DFT results

wurtzite AlN alloyed with Ca and Si at 16.7% and 16.7% of the cation sites, respectively, zero stress, one Al32Ca8Si8N48 special quasirandom structure (SQS) by r2SCAN (remark: the same calculation in r2SCAN+rVV10 missed its lab check) => electronic dielectric constant in the basal plane 4.47, out-of-plane optical dielectric constant (parallel to c) 4.59
AlN in the wurtzite structure with 2.08% C and 2.08% O anion substitution, fully relaxed Al48CN46O supercell by r2SCAN (remark: the same calculation in r2SCAN+rVV10 missed its lab check) => electronic dielectric constant in the basal plane 4.19, out-of-plane optical dielectric constant (parallel to c) 4.39
wurtzite-type GaN with yttrium substituted on 16.7% of the cation sites, (0001) film, ε_xx = ε_yy = -3%, single SQS cell (Ga40Y8N48) by LDA (remark: the same calculation in r2SCAN+rVV10 missed its lab check) => electronic dielectric constant in the basal plane 6.00, out-of-plane optical dielectric constant (parallel to c) 6.28
wurtzite-type GaN with scandium substituted on 45.8% of the cation sites, zero stress, one Ga26Sc22N48 special quasirandom structure (SQS) by r²SCAN+rVV10 (remark: this method missed its lab check) => electronic dielectric constant in the basal plane 5.85, out-of-plane optical dielectric constant (parallel to c) 6.05
wurtzite AlN with Be on 2.08% of the cation sites and O on 2.08% of the anion sites, zero stress, one Al47BeN47O special quasirandom structure (SQS) by HSE06 (remark: the same calculation in r2SCAN+rVV10 missed its lab check) => electronic dielectric constant in the basal plane 4.10, out-of-plane optical dielectric constant (parallel to c) 4.28
wurtzite AlN with Ca on 8.33% of the cation sites and Ti on 8.33% of the cation sites, (0001) film at 0% biaxial strain, one quasi-random Al40Ca4Ti4N48 cell by r2SCAN (remark: the same calculation in r2SCAN+rVV10 missed its lab check) => electronic dielectric constant in the basal plane 4.70, out-of-plane optical dielectric constant (parallel to c) 4.97
wurtzite AlN with Si on 6.25% of the cation sites and compensating vacancies on 2.08% of the cation sites, (0001) film at +3% biaxial strain, one quasi-random Al44Si3N48 cell by r²SCAN+rVV10 (remark: this method missed its lab check) => electronic dielectric constant in the basal plane 4.29, out-of-plane optical dielectric constant (parallel to c) 4.42
wurtzite GaN with Dy on 33.3% of the cation sites, stress-free, one quasi-random Ga32Dy16N48 cell by LDA (remark: the same calculation in r2SCAN+rVV10 missed its lab check) => electronic dielectric constant in the basal plane 6.56, out-of-plane optical dielectric constant (parallel to c) 6.62
B4-type ZnO with 50% of its cation sites occupied by Mg, columnar dopant ordering along the c axis, fully relaxed Zn24Mg24O48 supercell by LDA (remark: the same calculation in r2SCAN+rVV10 missed its lab check) => electronic dielectric constant in the basal plane 3.68, out-of-plane optical dielectric constant (parallel to c) 3.76
wurtzite-type Ga0.75Sc0.25N with lanthanum substituted on 16.7% of the cation sites, zero stress, one Ga28Sc12La8N48 special quasirandom structure (SQS) by HSE06 (remark: the same calculation in r2SCAN+rVV10 missed its lab check) => electronic dielectric constant in the basal plane 5.84, out-of-plane optical dielectric constant (parallel to c) 5.92
wurtzite-type Al0.67Sc0.33N with boron substituted on 16.7% of the cation sites, (0001) film, ε_xx = ε_yy = -1%, single SQS cell (Al24Sc16B8N48) by PBEsol (remark: the same calculation in r2SCAN+rVV10 missed its lab check) => electronic dielectric constant in the basal plane 5.81, out-of-plane optical dielectric constant (parallel to c) 5.93
wurtzite ZnO alloyed with Li and In at 8.33% and 8.33% of the cation sites, respectively, zero stress, one Zn40Li4In4O48 special quasirandom structure (SQS) by LDA (remark: the same calculation in r2SCAN+rVV10 missed its lab check; the gap is narrow, which makes responses unsure) => electronic dielectric constant in the basal plane 5.31, out-of-plane optical dielectric constant (parallel to c) 5.34
wurtzite Al0.67Sc0.33N with Y on 2.08% of the cation sites, stress-free, one quasi-random Al31Sc16YN48 cell by HSE06 (remark: the same calculation in r2SCAN+rVV10 missed its lab check) => electronic dielectric constant in the basal plane 4.79, out-of-plane optical dielectric constant (parallel to c) 5.00
wurtzite GaN with La on 8.33% of the cation sites, stress-free, one quasi-random Ga44La4N48 cell by LDA (remark: the same calculation in r2SCAN+rVV10 missed its lab check) => electronic dielectric constant in the basal plane 6.18, out-of-plane optical dielectric constant (parallel to c) 6.31
wurtzite GaN alloyed with Zn and W at 6.25% and 2.08% of the cation sites, respectively, zero stress, one Ga44Zn3WN48 special quasirandom structure (SQS) by r²SCAN+rVV10 (remark: this method missed its lab check) => electronic dielectric constant in the basal plane 5.60, out-of-plane optical dielectric constant (parallel to c) 5.82
wurtzite-type Al0.67Sc0.33N with lanthanum substituted on 4.17% of the cation sites, zero stress, one Al30Sc16La2N48 special quasirandom structure (SQS) by HSE06 (remark: the same calculation in r2SCAN+rVV10 missed its lab check) => electronic dielectric constant in the basal plane 4.94, out-of-plane optical dielectric constant (parallel to c) 5.10